Computed values

Calculations on orthorhombic Re$_{4}$Si$_{2}$Th (space group #58) with r2SCAN (remark: metallic, and in good metals electrons carry most of the heat) yield a B/G of 1.94, a v$_{l}$ of 5.16 km/s, a shear sound velocity of 2.85 km/s, an average sound speed v$_{avg}$ of 3.18 km/s, a Debye temperature θ$_{D}$ of 370 K and a minimum lattice thermal conductivity κ$_{min}$ of 0.92 W/(m K).

With r2SCAN, we obtain for cubic Co$_{2}$TiZn (space group #225) (remark: metallic, and in good metals electrons carry most of the heat) a B/G of 1.70, a v$_{l}$ of 5.78 km/s, a shear sound velocity of 3.32 km/s, an average sound speed v$_{avg}$ of 3.69 km/s, a Debye temperature θ$_{D}$ of 477 K and a minimum lattice thermal conductivity κ$_{min}$ of 1.3 W/(m K).

With r2SCAN, we obtain for SrBiO2(NO3) (space group Cm) a B/G of 2.10, a v$_{l}$ of 3.81 km/s, a shear sound velocity of 2.06 km/s, an average sound speed v$_{avg}$ of 2.30 km/s, a Debye temperature θ$_{D}$ of 277 K and a minimum lattice thermal conductivity κ$_{min}$ of 0.73 W/(m K).

Calculations on monoclinic Ag$_{2}$GaY$_{8}$ (space group #12) with r2SCAN (remark: metallic, and in good metals electrons carry most of the heat) yield a B/G of 2.06, a v$_{l}$ of 4.04 km/s, a shear sound velocity of 2.19 km/s, an average sound speed v$_{avg}$ of 2.45 km/s, a Debye temperature θ$_{D}$ of 240 K and a minimum lattice thermal conductivity κ$_{min}$ of 0.51 W/(m K).

Calculations on orthorhombic EuZn$_{2}$ (space group #74) with r2SCAN (remark: metallic, and in good metals electrons carry most of the heat) yield a B/G of 2.56, a v$_{l}$ of 3.15 km/s, a shear sound velocity of 1.60 km/s, an average sound speed v$_{avg}$ of 1.79 km/s, a Debye temperature θ$_{D}$ of 191 K and a minimum lattice thermal conductivity κ$_{min}$ of 0.46 W/(m K).

With r2SCAN, we obtain for tetragonal La$_{2}$P$_{4}$Rh$_{3}$Ti (space group #115) (remark: metallic, and in good metals electrons carry most of the heat) a B/G of 2.20, a v$_{l}$ of 5.62 km/s, a shear sound velocity of 2.99 km/s, an average sound speed v$_{avg}$ of 3.34 km/s, a Debye temperature θ$_{D}$ of 383 K and a minimum lattice thermal conductivity κ$_{min}$ of 0.96 W/(m K).

With r2SCAN, we obtain for orthorhombic Ga$_{2}$IrSr (space group #63) (remark: metallic, and in good metals electrons carry most of the heat) a B/G of 2.12, a v$_{l}$ of 3.66 km/s, a shear sound velocity of 1.97 km/s, an average sound speed v$_{avg}$ of 2.20 km/s, a Debye temperature θ$_{D}$ of 236 K and a minimum lattice thermal conductivity κ$_{min}$ of 0.55 W/(m K).

With r2SCAN, we obtain for orthorhombic FGdO$_{4}$S (space group #62) a B/G of 2.64, a v$_{l}$ of 5.73 km/s, a shear sound velocity of 2.87 km/s, an average sound speed v$_{avg}$ of 3.22 km/s, a Debye temperature θ$_{D}$ of 401 K and a minimum lattice thermal conductivity κ$_{min}$ of 1.1 W/(m K).